{"formula": "AuCo2Hf", "sg": "P4/mmm, no. 123", "xc": "r2SCAN", "N(E_F) with SOC [per eV per atom]": 0.28}
{"formula": "LiAuSn", "sg": "P63/mmc", "xc": "r2SCAN", "400–700 nm absorption cross section per volume of a sphere in water in the small-particle limit [μm²/μm³]": 13, "700–1350 nm absorption cross section per volume of a sphere in water in the small-particle limit [μm²/μm³]": 4.0}